First-principles data

(833) molybdenum surface [Im$\bar{3}$m], off-cut from (211), not reconstructed / r²SCAN+rVV10 on rescaled PBEsol geometries (remark: not checked against measurements) / WF: 4.0 eV; vs experiment: Mo (bcc, Im-3m): work function = 4.3 eV (polycrystal)
exit-channel complex of the gas-phase Al(CH$_3$)$_3$ + SiF(OSiH$_3$)$_3$ → Al(CH$_3$)$_2$F + Si(CH$_3$)(OSiH$_3$)$_3$ reaction, singlet; second reactant: a molecular model of a fluoride; surface modeled: silica / ωB97X-D3(BJ) / length of the Al–C bond that is cleaved in the reaction: 3.79 Å / Mayer bond order for the aluminum–carbon bond that undergoes cleavage in the reaction: 0.00 / length of the Si–F bond that is cleaved in the reaction: 2.85 Å / Mayer bond order for the silicon–fluorine bond that undergoes cleavage in the reaction: 0.06 / separation of the aluminum and fluorine atoms between which the reaction forms a bond: 1.71 Å / Al-F MBO (bond formed on reaction): 0.86
isolated Cu_ad on W(110) (biaxial tension, ε = 3%) / r²SCAN+rVV10 / d$_{TS}$(ad–W), shortest, lowest-barrier hop: 2.47 Å / adatom height at the transition state of the easiest hop, relative to the clean surface's outermost atom: 1.98 Å / Bader charge in the transition state (TS) of the easiest hop: -0.22 e / absolute value of the Hirshfeld-projected spin moment on the adatom, easiest-hop TS: 0.00 μ_B
Al adatom on the Os$_2$Al$_3$-type Ru$_2$Al$_3$(110) surface with mixed Al/Ru termination, bulk-truncated surface / r²SCAN (remark: this method missed its lab check on pure metals' adatoms; a lower path may exist; this ideal face wouldn't be stable in equilibrium; uses lower magnetic states in which it wasn't relaxed) / migration barrier perpendicular to [$\bar{1}$10]: 2.49 eV
perovskite SrTiO3 with 1 Zr for Ti in 4 formula units, (111) film clamped to the lattice of SrRuO3, space group P1, pseudocubic axes a ≤ b ≤ c / GGA-PBEsol (remark: not checked against measurements; for one orientation of the dopants; omits the quantum motion that keeps real SrTiO3 non-polar; includes local shifts around the defects) / average Ti polar off-centering along a: 0.035 Å / average Ti polar off-centering along b: 0.035 Å / average polar displacement of Ti along c: 0.077 Å
the reaction MoBr* + H* → Mo* + HBr* on Mo/N-terminated β-Mo2N(001) / RPBE//rev-vdW-DF2 (remark: the program warned about an electronic state; probably too high; no saddle, and the path may rise further) / E$_{max}$(proposed path) − ΣE(separately adsorbed reactants): 2.69 eV
the reaction Rh(cyclo[C(CHCH3)CHCHCHCH])(chd)* → Rh(chd)* + cyclo[C(CHCH3)CHCHCHCH]* on Rh(111), chd: 1,3-cyclohexadiene / r²SCAN+rVV10//rev-vdW-DF2 (remark: this method puts whole depositions too far uphill; the slab's lower magnetic state isn't used) / reaction energy relative to isolated adsorbed species, without coadsorbate interactions: -0.34 eV
α-alumina [R$\bar{3}$c], oxygen monovacancy complexed with aluminum-site zinc (V$_{\mathrm{O}}$–Zn$_{\mathrm{Al}}$), charge -1, atom: Zn with 4 O at 2.03 to 2.35 Å and 2 Al at 2.58 to 2.61 Å, part of the defect / r²SCAN / ground-state q$_{Bader}$(Zn): 0.09 e